With r²SCANh, we obtain for Mo9O26 [P2/c] a formation energy per atom of -2.05 eV/atom. Experiment gives Mo9O26 (phase not stated) a formation enthalpy of -6531 kJ/mol.